DFT results

Within PBE0, Ba7Ca8Ni(O2)16 (space group P1) is found to have a calculated band gap of 4.63 eV.
Within r2SCAN, Pd30 Rh6 Te23 (space group P1) is found to have an energy of formation of -0.34 eV/atom.
Within r2SCAN+rVV10, the (031) face of bismuth oxysulfide (space group Pnnm) is found to have a surface energy of 0.69 J/m2.
Au4 Pd5 Sc1 (space group Cmmm) was studied in r2SCAN, where its net moment equals 0.00 μB/atom.